Calculations on a supported cluster of 6 tin atoms on bare β-Si₃N₄(0001) (unreacted with the surface) with DFT (PBEsol) (remark: the same calculation in r2SCAN+rVV10 missed its lab check; the surface is metastable, as it has a lower form) yield an energy of the heaped or upright form less the flat-lying form of 1.65 eV. With DFT (PBEsol), we obtain for Bi_6 on clean GaAs(110) (unreacted with the surface) (remark: the same calculation in r2SCAN+rVV10 missed its lab check) an energy of the heaped or upright form less the flat-lying form of -0.33 eV. Calculations on 5-atom Sb nucleus on an Al(111) substrate (unreacted with the surface) with r²SCAN+rVV10 (remark: this method missed its lab check) yield an energy of the heaped or upright form less the flat-lying form of 0.39 eV. With DFT (PBEsol), we obtain for adsorbed Re cluster of size n = 3 on an isolated MoS₂ monolayer with a 1/16 fraction of S vacancies in its top S plane (unreacted with the surface) (remark: the same calculation in r2SCAN+rVV10 missed its lab check; rests on an intact structure that is metastable against reacting with the surface; the flat form isn't level) an energy of the heaped or upright form less the flat-lying form of 0.36 eV.